DFT results

Mn2RuPtP2 (100) in Pmn2_1, 3.6 Å slab | DFT (PBEsol) | magnetic moment per atom: 1.27 μB/atom
MnRuP2 (010) in Pmc2_1, 12.2 Å slab | r²SCAN+rVV10 | magnetic moment per atom: 0.52 μB/atom
EuSnN2 in P3m1, (11-20) surface, 3.8 Å film | DFT (PBE) | magnetic moment per atom: 1.63 μB/atom
MgFeO2 (11-20) in R-3m, 5.9 Å slab | DFT (PBEsol) | magnetic moment per atom: 1.00 μB/atom
MnP2SnSe5S, free-standing 2D crystal | DFT-LDA | magnetic moment per atom: 0.50 μB/atom
TiVO4 in Pmn21, (100) surface, 7.3 Å film | DFT (r2SCAN) | magnetic moment per atom: 0.10 μB/atom
Fe2Co, thin (010)-oriented layer, thickness ≈ 8 Å, indexed as {110} in the underlying cubic cell, Mn substituted for the outermost Fe | DFT (PBEsol) | magnetic moment per atom: 2.30 μB/atom
NiPt in P-6m2 | vdW-DF-cx | magnetic moment per atom: 0.51 μB/atom [lab value: NiPt (disordered, Fm-3m): saturation moment per atom = 0.25 μB (disordered, vibrating sample magnetometer)]
Fe3Si in Fm-3m | DFT (PBE) | magnetic moment per atom: 1.28 μB/atom [lab value: saturation moment per atom = 1.27 μB (D0_3, 6.5 K, bulk, prepared at 800 C)]
GdNi5 in P6/mmm | PBEsol+U | magnetic moment per atom: 0.94 μB/atom [lab value: saturation moment per atom = 1.13 μB (CaCu5 type, saturation moment per rare earth ion, Ni non-magnetic)]
Nb3Co3Ni5 in Cm | DFT (PBE) | magnetic moment per atom: 0.04 μB/atom
HfVS4 in P2/c | r²SCAN+rVV10 | magnetic moment per atom: 0.17 μB/atom